First-principles data

1. Hf₃ZrMn₈ (space group R3m): r²SCAN electronic density of states at the Fermi level N(E_F) 0.61 per eV per atom
2. BaBi₂Sb (space group P4/mmm): r2SCAN+rVV10 electronic density of states at the Fermi level N(E_F) 0.50 per eV per atom
3. Ce₃Ni₄Si₄ (space group Immm): r²SCAN electronic density of states at the Fermi level N(E_F) 0.91 per eV per atom
4. Y₂Pd₃Pt₃ (space group Pmmm): r²SCAN electronic density of states at the Fermi level N(E_F) 0.53 per eV per atom
5. Sr₃Pd₄Ge₄ (space group Immm): r²SCAN electronic density of states at the Fermi level N(E_F) 0.44 per eV per atom
6. ZrRhIr2 (space group P4/mmm): r²SCAN electronic density of states at the Fermi level N(E_F) 0.66 per eV per atom
7. HfTi₂NiIr₂Al₃ (space group Amm2): r²SCAN electronic density of states at the Fermi level N(E_F) 0.16 per eV per atom
8. ZrVCo (space group Amm2): r²SCAN electronic density of states at the Fermi level N(E_F) 0.79 per eV per atom